Formula & Space group & System & Method & Remark & Result & measured \\
\hline
ordered Al0.25Ga0.75Te & - & isolated sheet & PET-OMat-S+D3(BJ) (machine-learned potential) & - & mixing enthalpy ΔH_mix with respect to AlTe and GaTe in the same 2D structure -10.11 meV/atom & - \\
TiMoN2 & P-6m2, hexagonal & (11-20) face, 4.3 Å film & PBE & - & work function 3.9 eV & - \\
Zn2CdO3 & Cmc21, orthorhombic & (100) face, 15.4 Å film & r2SCAN+D4 & - & electron affinity χ 5.5 eV & - \\
ordered SnS1.25Se0.75 & P1, triclinic & chlorine dopant on a sulfur site (site 5 of 5), 1 in 10 & vdW-DF-C09 & doubtful: it includes the strain energy of another functional's geometry & substitution energy -0.8 eV & - \\
bcc Fe & Im-3m, cubic & (001) face, 11.3 Å film & PBE & - & specific surface energy 2.5 J m⁻² & Fe (Im-3m): mean surface energy = 2.1 J/m² (generally measured just below the melting point) \\
HfTaSSe3 & Cm, monoclinic & - & rev-vdW-DF2 & - & density of states within about 0.4 eV of the Fermi energy 0.350 states/eV per atom & - \\
M'-LuTaO4 & P2/c & (010) surface, 16.2 Å film & PBEsol & - & specific surface energy 0.7 J m⁻² & - \\
Ru2Ir & - & (0001) film, about 13 Å thick ({111} on the underlying cubic axes), with Co for the outermost Ru & PW91 & - & net magnetization 0.6 μ_B/atom & - \\
FeAl & Pm-3m, cubic & (110) face, 8.1 Å film & PBEsol & - & work function 4.5 eV & - \\
ordered In0.6Ga0.4As0.6Sb0.4 & R3m, rhombohedral & - & PBEsol & - & Hill shear modulus 25.64 GPa; modulus of elasticity (Hill average) 66.18 GPa; single-crystal elastic constant C11 89.81 GPa; single-crystal elastic constant C12 36.32 GPa; single-crystal elastic constant C13 29.85 GPa; single-crystal elastic constant C33 102.5 GPa & - \\
Ni2AuAg & C2/m, monoclinic & (010) face, 6.9 Å film & PBE & - & density of states within about 0.2 eV of the Fermi energy 1.134 states/eV per atom; spin polarization near the Fermi level -64.87 %; maximum local spin moment 0.651 Bohr magnetons & - \\
1T-HfS2 & P-3m1, trigonal & isolated sheet, 3 layers & LDA & - & average electron effective mass 0.42 m_e & - \\
InBP2 & R3m & - & r2SCAN & - & unit-cell edge length a 3.670 Å; unit cell dimension c 18.79 Å & - \\
θ-TaN & - & (11-20) face, 5.9 Å film & PBEsol & - & density of states within about 0.2 eV of the Fermi energy 0.558 states/eV per atom & - \\
ordered Cd0.5Zn0.5Se & R3m, rhombohedral & (11-20) face, 4.1 Å film & PBEsol & - & E_vac − E_VBM 5.8 eV & - \\
HgZn2Sn3P6 & P-4m2, tetragonal & indium dopant on a tin site (site 2 of 2), 1 in 6 & revPBE & doubtful: it includes the strain energy of another functional's geometry & substitution energy 0.3 eV & - \\
In3GaSbBi3 & Pmm2 & Sn substituting for In (site 2 of 3), 16.7% Sn & rev-vdW-DF2 & - & unit-cell edge length a 4.884 Å; lattice parameter b 4.887 Å; unit cell dimension c 9.775 Å; ⟨d⟩ from the doped site to its 12 NNs 3.511 Å; per-atom volume change ΔV/V0 0.707 % & - \\
SnO2 & I-42d & (110) surface, 6.2 Å film & r2SCAN & - & electron affinity χ 6.0 eV & SnO2 (P42/mnm): electron affinity = 4.8 eV \\
ScGaO3 & C2/m, monoclinic & - & PBEsol & - & volume 12 Å^3/atom & - \\
La2ReO5 & P4/n, tetragonal & neutral oxygen vacancy defect (site 3 of 4), 32-atom cell & PBEsol & - & net spin magnetisation per cell 0.002 Bohr magnetons; maximum local spin moment 0.002 Bohr magnetons & - \\
Fe2PCl & P4mm, tetragonal & isolated sheet, 2 layers & rev-vdW-DF2 & doubtful & density of states within about 0.2 eV of the Fermi energy 0.726 states/eV per atom & - \\
ordered CuCl0.75Br0.25 & P3m1, trigonal & selenium dopant on a chlorine site (site 3 of 3), 1 in 12 & PBEsol & - & substitution energy 0.6 eV & - \\
ordered W0.25Mo0.75N & P-3m1, trigonal & neutral tungsten vacancy defect, 32-atom cell & PBEsol & doubtful: the average over energy may be far from the value at the Fermi level itself, and can even change the other way & density of states within about 0.4 eV of the Fermi energy 0.393 states/eV per atom & - \\
K2Na3Cl5 & I4/mmm & - & PBEsol & - & static dielectric constant κ 8 & - \\
LiSbO2 & P4mm & sheet, 1 layer & LDA & doubtful & electron affinity χ 3.4 eV & - \\
Mg2ZnO3 & P-3m1, trigonal & (10-10) face, 5.2 Å film & PBE+D3(BJ) & - & E_vac − E_VBM 5.5 eV & - \\
Mo2Se3Te & P3m1 & P substituting for Te, 1 in 4 & PBE+D3(BJ) & - & unit-cell edge length a 3.318 Å; unit cell dimension c 12.77 Å; ⟨d⟩ from the doped site to its 3 NNs 2.401 Å; per-atom volume change ΔV/V0 -2.267 % & - \\
Pd5PtGe3 & Amm2, orthorhombic & - & PET-OMat-S (machine-learned potential) & - & aggregate shear-wave velocity VS 1.800 km/s; Debye temperature derived from elastic moduli 242.6 K & - \\
LiTiO2 & P4/mmm, tetragonal & (110) face, 8.4 Å film & PBE & - & specific surface energy 0.7 J m⁻² & - \\
CsBaI3 & Pnma, orthorhombic & (001) face, 10.1 Å film & r2SCAN & - & mean nearest-neighbour distance 3.527 Å; film thickness measured between the outermost atomic centers 8.515 Å; shortest nearest-neighbor distance 3.389 Å & - \\
TaMoN2 & P3m1, trigonal & neutral nitrogen vacancy defect (site 3 of 4), 32-atom cell & PBEsol & - & avg. 1NN radial relaxation around the defect (+ outward, − inward) 0.003 Å; maximum host-atom displacement Δr_max 0.073 Å & - \\
ordered Ta0.5Nb0.5N & P-6m2, hexagonal & - & r2SCAN & - & unit-cell edge length a 2.960 Å; unit cell dimension c 5.603 Å & - \\